Simulation summary

We ran ωB97M-V//r2SCAN+rVV10 on the reaction Pb* + 2 F* + 2 Ga(NMe2)3(g) → Pb vacancy + Pb(NMe2)2(g) + 2 GaF(NMe2)2(g) at a top Pb atom (originally bonded to 7 F) on β-PbF2(111) (1.35 nm² cell) (remark: r2SCAN+rVV10 missed its lab check on which materials etch; may include a rearrangement of the surface; the vacancy's form may be peculiar to r2SCAN+rVV10) and found that its overall reaction energy, normalised to the number of atoms removed is 3.29 eV.
When Co(C₂H₇NO)₂(H₂O)₂³⁺ (aq) (octahedral, singlet, ligand bound by 2 alcohol OH and 2 amine N, protonated at coordinated alcohol O ×2; ligand, in any protonation state: ethanolamine) is calculated with ωB97M-V/SMD//B3LYP-D4 with 12 explicit outer waters, the total intrinsic atomic orbital (IAO) charge on the outer waters is 0.71 e.
When a nearest-neighbor N_O–F_O pair in theta-alumina (charge +1, spin 1/2, on the O site with 3 Al at a mean 1.83 Å and the O site with 3 Al at a mean 1.79 Å, about C1 symmetry, nucleus: O with 3 Al at 1.76 to 1.89 Å, 2.72 Å from the atom with the most spin) is calculated with r2SCAN on HSE06 geometries (remark: in a test radical the isotropic part was over 25% off the all-electron value), the isotropic ¹⁷O HFCC is -2.65 MHz and the ¹⁷O dipolar hyperfine coupling T (A∥ = a_iso + 2T) is -3.20 MHz.
We ran hybrid DFT (HSE06) on an O vacancy in amorphous In-Ga-Sn-Zn oxide (In:Ga:Sn:Zn = 2:1:1:2) (mean over 3 sites with 1 In + 1 Ga + 2 Zn around the O site, Fermi level at the conduction band minimum, against ½O2) (remark: a learned potential made the glass; not checked against measurements; some of its traps are shallow in r2SCAN, and may ionise in a larger cell) and found that its energy of formation for charge state 0 is 4.01 eV.
We ran G0W0@ωB97X-D3(BJ)//ωB97X-D3(BJ) on gaseous Pd(PF3)2 (name: bis(trifluorophosphine)palladium) (remark: not checked against measurements) and found that its binding energy of the occupied level numbered 1 from the HOMO, degenerate sets counted once is 9.1 eV, its binding energy of the occupied level numbered 2 from the HOMO, degenerate sets counted once is 9.6 eV, its binding energy of the occupied level numbered 3 from the HOMO, degenerate sets counted once is 9.8 eV, its binding energy of the occupied level numbered 4 from the HOMO, degenerate sets counted once is 10.4 eV, its binding energy of the occupied level numbered 5 from the HOMO, degenerate sets counted once is 13.0 eV and its binding energy of the occupied level numbered 6 from the HOMO, degenerate sets counted once is 14.4 eV.
We ran TASK on a Si dangling bond (backed by three N) with Sb in place of the Si near the interface of Si3N4 on the polar faces of GaN (5.1 Å into the amorphous Si3N4 from interface 2, the N face, (000-1), of GaN against Si3N4) (remark: one site in one model; the same calculation in HSE06 missed its lab check) and found that its ε(0/-1) − E_VBM, GaN is 2.27 eV and its ε(-1/-2) − E_VBM, GaN is 3.06 eV.
We ran hybrid DFT (HSE06) on a nearest-neighbor Ge_Y–Ca_Y pair in bixbyite yttrium oxide (global-minimum configuration found for each charge state) (remark: the supercell may bias an open shell's anisotropy; not checked against measurements) and found that its algebraically smallest eigenvalue of P_ij, the elastic dipole tensor, in the +1 charge state with E_F at the valence-band edge (positive if the crystal expands) is -7.2 eV, its middle of the three eigenvalues of the elastic dipole P, charge state q = +1, Fermi level pinned at the VBM, P > 0 for expansion is -5.9 eV and its largest eigenvalue of the defect force-dipole tensor at charge +1, with the Fermi level at the valence band edge (positive when the defect expands the lattice) is -2.4 eV.
When the etch step (*Ge)3Ge• + BCl3(g) → (*Ge)3GeCl + BCl2(g) (the dangling bond taking Cl from BCl3) on Ge(111) with a single hydrogen atom chemisorbed on each first-layer germanium atom (simulation box with 1.25 nm² in-plane area) is calculated with r2SCAN+rVV10 (remark: not checked against measurements), the reaction energy from separated reactants to separated products is 1.19 eV, the E(adsorbed products) − E(separated reactants) is 0.94 eV and the desorption energy of the gas-phase product is 0.25 eV.
When Zn substituted at the Ta position in non-crystalline TaB₂ (site-averaged) is calculated with RPBE on r2SCAN geometries (remark: not checked against measurements; a learned potential made the glass), the substitution energy relative to bulk Zn and bulk Ta is 2.31 eV.
When the band of the O-H stretch of OH bonded to Si (one mode per cell) at the reacting site after the step H2O(g) → OH* + H* (at two bonded surface atoms (bare Si and bare Si)) on otherwise H-terminated Si(110) (computational cell 1.3 nm² in area) is calculated with r2SCAN+rVV10 (remark: not checked against measurements; the product may have lower forms), the absolute IR intensity A per cell (E-field perpendicular to the surface) is 0.5 km/mol.
When the bimolecular gas-phase exchange ZrHCl₃ + AlH₃ → ZrH₂Cl₂ + AlH₂Cl is calculated with PBE0-D3(BJ)//ωB97X-D3(BJ) (remark: not checked against measurements), the enthalpy of reaction at 298 K is 50.1 kJ/mol.
When inward diffusion of O at the Ru(10-10) surface (the most weakly bound atom of an adsorbed layer of 14.4 O atoms/nm² (10 per cell), with the others left on the surface, from its most stable site up to 2.15 Å deep to that 2.15 to 4.3 Å deep) is calculated with r2SCAN+rVV10 + harmonic transition-state theory on rescaled rev-vdW-DF2 geometries and vibrations (remark: not checked against measurements), the log₁₀ k (T = 200 °C, k in s⁻¹) is -11.5, the log₁₀ k (T = 300 °C, k in s⁻¹) is -7.2 and the log₁₀ k (T = 400 °C, k in s⁻¹) is -4.2.
When cubic SrTiO₃:Y (Pm-3m) with Y_Sr on 3.7% of Sr sites, 6.2×10²⁰ cm⁻³ (periodic charge-neutral doping, pristine r2SCAN lattice constants, SOC not included) is calculated with DFT (r2SCAN) (remark: the same calculation in HSE06 missed its lab check; forms that distort the whole host were lower), the rigid-band electron optical effective mass of the undoped host at equal carrier density is 0.714 m₀ and the unscreened plasma energy E_p for an equal density of conduction electrons in the frozen band structure of the undoped crystal is 1.10 eV.
When an In atom (bonded to 4 O at 2.09 to 2.15 Å and 1 F at 2.24 Å; bonded to the added F; 0.7 Å into the amorphous Al2O3 from the interface) at an O vacancy with added F (charge +1; 1.2 Å into the amorphous In3GaZn2O8 from the interface) in a stack of a-Al₂O₃-coated a-In₃GaZn₂O₈ is calculated with hybrid DFT (HSE06) (remark: one small model of the interface), the IAO atomic charge of indium in the electronic ground state is 1.35 e.
We ran PBEsol on r2SCAN+rVV10 geometries on a shorted capacitor of polar (Pca21) Hf0.5Zr0.5O2 (001) between Mo(110) electrodes (8 cation planes thick, ordered alloy, bcc Mo strained to fit the film, abrupt single-domain model, polarization counted from cubic fluorite, with W in place of all the outermost cations and 1 O added for each outermost cation at its top interface) (remark: not checked against measurements) and found that its average electron barrier of the two contacts, poled up minus poled down is -0.33 eV.
When the reaction HF(g) → F(surface) + 1/2 H2(g) on initially bare Ag(111), after adsorbing 20.8 F per nm² (0.86 nm² cell) is calculated with RPBE//r2SCAN+rVV10 (remark: r2SCAN+rVV10 missed its lab check; a rebuilt layer, which a real surface needn't reach), the cumulative average reaction energy up to this coverage, starting from zero is 0.81 eV.
When the reaction Hf(cyclo[C(CH2)CHCHCHCH])(CH3O)(MeCp)(CH3)* → Hf(CH3O)(MeCp)(CH3)* + cyclo[C(CH2)CHCHCHCH]* on Hf/N-terminated HfN(100) is calculated with optB88-vdW//rev-vdW-DF2 (remark: the same calculation in rev-vdW-DF2 missed its lab check; an adsorbate's ring lies on the surface, and has nearly left its metal; the saddle has no imaginary mode on a rigid slab), the forward activation barrier from the adsorbed reactant is 0.39 eV.
When a nearest-neighbor N_O–Li_Ga pair in monoclinic gallium oxide (charge +1, spin 1, on the Ga site with 4 O at a mean 1.84 Å and the O site with 3 Ga at a mean 1.91 Å, about C1 symmetry, nucleus: Li with 3 O at 1.76 to 1.92 Å and 1 N at 2.36 Å, part of the defect, 2.36 Å from the atom with the most spin) is calculated with PBEsol on HSE06 geometries, the isotropic hyperfine constant a(⁷Li) is 2.40 MHz, the lithium-7 axial hyperfine parameter (A∥ − a_iso)/2 is 1.94 MHz, the e²qQ/h for ⁷Li is 0.41 MHz and the atomic spin population (Voronoi partitioning) is 0.012 electrons.
We ran RPBE//rev-vdW-DF2 on the decomposition of adsorbed HCN to adsorbed CH and adsorbed N on silicon-terminated NbSi₂(101̄2) with 3.9 preadsorbed silicon atoms per square nanometer (slab area 1.53 × 10⁻¹⁴ cm² per cell) (remark: the search may have missed a lower arrangement of the layer) and found that its forward activation barrier from the adsorbed reactant is 1.07 eV and its transition-state level on the energy profile, with the gas-phase reactant as zero is 0.39 eV.
When interstitial carbon near the 4H-SiC(11̄00)/SiO₂ interface (6.2 Å into 4H-SiC from interface 2, configuration with 1 C + 2 Si neighbours in the +2 state and 4 Si neighbours in the -2 state) is calculated with TASK (remark: one site in one model; the same calculation in HSE06 missed its lab check), the effective correlation energy U_eff at charge state +1 is 0.61 eV.
When an N atom (bonded to 2 C and Hf, and to Mo of the surface; one of 3 alike) of intact adsorbed Hf(NEt2)4 on clean Mo(110) surface (surface coverage 0.65 nm⁻²) is calculated with r2SCAN ΔSCF on r2SCAN+rVV10 geometries (remark: its lab check passed, but had no case like this), the N 1s binding energy (referenced to the Fermi level, calibrated to one measured line) is 398.64 eV.
When an O vacancy with added NH near the interface of orthorhombic HfO2(100) on amorphous SiO2 (0.3 Å into the orthorhombic HfO2 from interface 1) is calculated with hybrid DFT (HSE06) (remark: one site in one model; a metastable level; a nearby site is lower; a lower state of another sort isn't counted; includes a wider rearrangement of the stack; its depth differs with its charge; this method missed its lab check), the thermodynamic transition level (+2/+1) with respect to the valence band maximum of orthorhombic HfO₂ is 1.99 eV.
We ran PBEsol + non-self-consistent spin-orbit coupling on rescaled r2SCAN geometries on a free-standing wire, 0.45 nm across and running along [21̄1̄0], of Re (rhenium) [#194] (3-atom repeat unit, axial transport at 300 K) (remark: not checked against measurements; functionals differ widely on its moments) and found that its G_ball (ΔE_F = -0.2 eV) is 3.70 G₀, its G_ball (ΔE_F = -0.1 eV) is 4.22 G₀, its G_ball (ΔE_F = +0.1 eV) is 3.46 G₀ and its G_ball (ΔE_F = +0.2 eV) is 2.92 G₀.
We ran optB86b-vdW on r2SCAN geometries on dissolved Ca in Al [Fm-3m] (remark: the same calculation in r2SCAN missed its lab check on differences between solutes) and found that its equilibrium vacancy-mechanism diffusion activation energy Q, measured from its lowest-energy site is 0.86 eV.
We ran LAK on r2SCAN geometries on a Zn atom (bonded to 4 O; 3.46 Å from the defect) at an O vacancy (charge +2; the missing O was bonded to 1 Ga and 2 Zn; nearest metals Zn at 1.8 Å, Ga at 1.9 Å, Zn at 2.2 Å, Ga at 3.1 Å and Zn at 3.4 Å) in amorphous Ga-Zn oxide (Ga:Zn = 1:2) (remark: such values missed their lab check; a learned potential made the glass; includes a lasting rearrangement of the glass; the sign means little, as η is near 1) and found that its C_Q(⁶⁷Zn) is -13.8 MHz.
We ran r2SCAN on HSE06 geometries on Ta on Hf's site next to interstitial H in monoclinic HfO2 [P21/c] (charge -1, spin 1/2, about C1 symmetry, nucleus: O with 2 Hf at 2.01 to 2.09 Å, 1 Ta at 2.09 Å and 1 H at 2.14 Å, 2.09 Å from the atom with the most spin) and found that its quadrupolar coupling constant χ of oxygen-17 is -1.87 MHz and its atomic spin population (Voronoi partitioning) is 0.038 electrons.
When Ga migration by the vacancy mechanism in PtAl2 [Fm-3m] (on Al's site, paired with a vacancy of Al) is calculated with PBEsol on r2SCAN geometries (remark: the same calculation in r2SCAN missed its lab check), the diffusion activation energy at constant vacancy concentration is 0.90 eV.
We ran PBEsol on HSE06 geometries on a nearest-neighbor Sc_Si–C_Si pair in 4H-silicon carbide (4H polytype, charge 0, spin 1/2, on the hexagonal site of Si and the quasi-cubic site of Si, about Cs symmetry, nucleus: Sc with 4 C at 2.10 to 2.23 Å, part of the defect, 3.0 Å from the atom with the most spin) (remark: not checked against measurements; the sign means little, as η is near 1) and found that its ⁴⁵Sc quadrupolar coupling constant C_Q is 11.1 MHz.
We ran DFT (r2SCAN) on an O atom (bonded to 3 In, 1 Ga and 1 Zn; to 3 In and 1 Ga without the defect; 2.65 Å from the defect) at an O vacancy holding two H (charge 0; as two H on metals; the missing O was bonded to 3 In and 1 Zn; nearest metals In at 2.2 Å, Zn at 2.2 Å, In at 2.3 Å, In at 2.5 Å and Ga at 3.2 Å) in non-crystalline In–Ga–Zn oxide with [In]:[Ga]:[Zn] = 4:1:1 (remark: not checked against measurements; a learned potential made the glass; with the core hole its sign may differ) and found that its initial-state O 1s core-level binding energy shift relative to the O average in the defect-free film is -0.26 eV and its defect-induced initial-state shift in the O 1s binding energy of the same atom is 0.08 eV.
When an O atom (neighbours Zn at 1.94 Å (which has 3 O), Zn at 1.97 Å (4 O), Zn at 1.99 Å (3 O), Zn at 2.03 Å (4 O); 2.61 Å from the defect) at an O vacancy (charge 0; the missing O was bonded to 2 In and 2 Zn; nearest metals In at 1.7 Å, Zn at 1.7 Å, In at 2.4 Å, Zn at 2.7 Å and Zn at 3.1 Å) in amorphous In-Ga-Zn oxide (In:Ga:Zn = 5:1:6) is calculated with r2SCAN with half a core hole (remark: such values missed their lab check; a learned potential made the glass), the O K-edge NEXAFS onset shift referenced to the same atom without the defect is -0.44 eV and the O K-edge XAS centroid shift vs. the same atom in the defect-free structure is -0.24 eV.
We ran r2SCAN+rVV10 on the etch step (*O)SiF3 + HF(g) → *OH + SiF4(g) (HF breaking the last Si-O back bond; once the site has reacted with 2 HF) on α-cristobalite SiO₂(101) with 4.9 NH₂ per nm² (simulation box with 1.63 nm² in-plane area) (remark: the surface is metastable, as it has a lower form) and found that its ZPE correction to the activation energy from the adsorbed state is -0.06 eV, its change in zero-point energy from the separated reactants to the transition state is -0.02 eV, its change in zero-point energy upon adsorption, before reaction is 0.05 eV and its ZPE correction to the reaction energy (separated reactants → separated products) is 0.07 eV.
We ran r2SCAN+rVV10 on the reaction Si-CH3 + CH3OH → Si-OCH3 + CH4 of one molecule with one Si-CH3 bond in hydrogenated a-SiC containing 42 atom % H (Si₄₀C₄₄H₆₀ supercell) (at one 1.85 Å bond picked for a low transition state, with the attacked Si bonded to 4 C, and the leaving C to 3 H and 1 Si at angles of 105°, 111° and 116° to the bond, at the transition state) (remark: the glass is a bond-switching model) and found that its Bader charge on the attacked Si atom is 2.81 e, its Bader charge of the leaving carbon is -0.64 e, its Bader effective charge of the O atom originating from the molecule is -1.31 e and its QTAIM charge of the transferred H atom is 0.50 e.